| crystal | symmetry | theory | remark | result |
|---|---|---|---|---|
| technetium heptoxide (Tc2O7) | Pbca | r2SCAN+rVV10 | - | electron density-of-states effective mass 4.6 m_0; 300 K effective density of conduction-band states N_C 2.5e+20 per cm³; energy separation between the two lowest conduction bands 0.00 eV; hole effective mass m_h* 2.9 m_0; valence-band density-of-states effective mass 4.6 m_0; effective density of states at the valence band edge at room temperature 2.5e+20 per cm³ |
| Zr2Pd2Sn | P4/mbm | r2SCAN | - | electric field gradient (EFG) V_zz at zirconium nuclei 7.20 ×10²¹ V/m²; Zr quadrupolar asymmetry parameter η_Q 0.78; Zr quadrupolar coupling magnitude 30.6 MHz; highest zero-field quadrupole resonance frequency of the Zr nuclei 8.39 MHz; electric field gradient (EFG) V_zz at palladium nuclei -5.78 ×10²¹ V/m²; Pd quadrupolar asymmetry parameter η_Q 0.95 |
| AgAsS2 | C2/c | r2SCAN | - | average Bader charge of Ag 0.43 e; average Bader charge of As 0.87 e; average Bader charge of S -0.65 e |
| Magnéli phase tetravanadium heptoxide | - | r2SCAN+U shifted to the HSE06 gap | - | refractive index at 589 nm at 7° to the c axis 3.06; refractive index at 589 nm in a direction 51° from the b axis 3.28; refractive index at 589 nm in a direction 46° from the a axis 3.94 |
| MnTiO4 | Cccm | r2SCAN+U | - | m_e*[001] 1.7 m_0; electron effective mass along [100] 2.6 m_0; m_e* along b 11 m_0 |
| ScNi4 | C2/m | r2SCAN | - | ω_p 3.47 eV; RMS Fermi velocity 2.73 ×10⁵ m/s; ρλ 12.8 ×10⁻¹⁶ Ω m²; lowest plasma frequency ω_p 3.21 eV; largest principal value of ω_p 3.68 eV; ρ_0λ along the best axis 11.4 ×10⁻¹⁶ Ω m² |
| Nb2RuZn3 | P63/mmc | r2SCAN | metallic, and in good metals electrons carry most of the heat | B/G 2.30; longitudinal wave speed c_L 5.58 km s⁻¹; transverse elastic wave velocity v_t 2.93 km s⁻¹; mean sound velocity v_m 3.27 km s⁻¹; Debye temperature θ_D 396 K; κ_L,min 1.0 W/mK |
| Y2Rh6Si | Fm-3m | r2SCAN | - | ΔH_f -0.79 eV atom⁻¹ |
| ScMg2Cu3 | P4/mmm | r2SCAN | - | L* (CIELAB colour) 86; CIELAB a* -5; CIELAB b* (+ yellow, − blue) 17; CIELAB chroma C* 18 |
| Pd2Te3 | Pmmn | HSE06 | - | calculated smallest direct band-gap energy E_g,dir 1.08 eV; calculated energy gap including spin-orbit interaction 0.54 eV; calculated spin-orbit-corrected direct band-gap energy 1.10 eV |
| barium monofluoride (BaF) | R-3m | r2SCAN | metallic, and in good metals electrons carry most of the heat | B/G 2.68; longitudinal wave speed c_L 3.32 km s⁻¹; transverse elastic wave velocity v_t 1.66 km s⁻¹; mean sound velocity v_m 1.86 km s⁻¹; Debye temperature θ_D 177 K; κ_L,min 0.38 W/mK |
| Y2Sc2Sn2N | I4/mmm | r2SCAN | - | absorptive part of the interband relative permittivity at 0.5 eV 25; absorptive part of the interband relative permittivity at 0.75 eV 22; absorptive part of the interband relative permittivity at 1 eV 19; absorptive part of the interband relative permittivity at 1.25 eV 16; absorptive part of the interband relative permittivity at 1.5 eV 15; absorptive part of the interband relative permittivity at 2 eV 16 |